First-principles data

formula  case  theory  remark  result
freestanding (111)-oriented nonpolar Pbcn Hf<sub>0.5</sub>Zr<sub>0.5</sub>O<sub>2</sub> thin film with a thickness of 5 cation layers  indexed with a = 4.9 Å, b = 5.7 Å, c = 5.2 Å, alternating Hf/Zr layers, coverage of 4 H<sub>2</sub>O per 48 Å² surface cell on each side  r2SCAN+rVV10  not checked against measurements; some molecules are loosely bound and turn easily; sensitive to the arrangement of H  absolute difference in E<sub>vac</sub> between the top and bottom surfaces 0.75 eV; ionisation energy change ΔIE from the bare film (bulk band-edge reference, two-face average) -0.72 eV
freestanding (111)-oriented film of cubic HfO<sub>2</sub> (P-43m, 5 cation layers thick)  2 H<sub>2</sub>O adsorbed on each surface per 44 Å² cell  r2SCAN on r2SCAN+rVV10 geometries  not checked against measurements; the film left that phase as it relaxed, and what it became depends on the search; sensitive to the arrangement of H  absolute difference in E<sub>vac</sub> between the top and bottom surfaces 1.16 eV
freestanding ZrO<sub>2</sub> membrane with (001) faces and 4 cation layers, derived from the tetragonal P42/nmc polymorph  reference cell for hkl: 3.6 × 3.6 × 5.2 Å, adsorbate loading per face: 2 H<sub>2</sub>O per 26 Å²  r2SCAN on r2SCAN+rVV10 geometries  not checked against measurements; the film left that phase as it relaxed, and what it became depends on the search; sensitive to the arrangement of H  absolute difference in E<sub>vac</sub> between the top and bottom surfaces 0.01 eV
a free-standing (100) film of 6 cation layers cut from brookite (Pbca) TiO2  indexed on a 9.2 × 5.4 × 5.1 Å cell, with 1 HF taken up on each face per 28 Å² cell  LDA on r2SCAN+rVV10 geometries  not checked against measurements; sensitive to the arrangement of H  absolute difference in E<sub>vac</sub> between the top and bottom surfaces 0.00 eV
unsupported slab model of β-Ga<sub>2</sub>O<sub>3</sub>(001) built from 6 cation layers of the C2/m crystal  indexed on a 12.2 × 3.0 × 5.8 Å cell, 2×1 cell, with 2 × (O replaced by NH) on each face per 37 Å² cell  PBEsol on r2SCAN+rVV10 geometries  not checked against measurements; sensitive to the arrangement of H  absolute difference in E<sub>vac</sub> between the top and bottom surfaces 0.00 eV
unsupported (110) thin film of fluorite-structured CeO<sub>2</sub> (Fm-3m) with 8 cation layers  2 HF adsorbed on each surface per 42 Å² cell  LDA on r2SCAN+rVV10 geometries  not checked against measurements; sensitive to the arrangement of H  absolute difference in E<sub>vac</sub> between the top and bottom surfaces 1.79 eV
free-standing α-Al<sub>2</sub>O<sub>3</sub>(10-10) thin film (corundum, R-3c, 12 cation layers)  reference cell for hkl: 4.8 × 4.8 × 13.0 Å, adsorbate loading per face: 3 H<sub>2</sub>O per 62 Å²  LDA on r2SCAN+rVV10 geometries  not checked against measurements; sensitive to the arrangement of H  absolute difference in E<sub>vac</sub> between the top and bottom surfaces 0.00 eV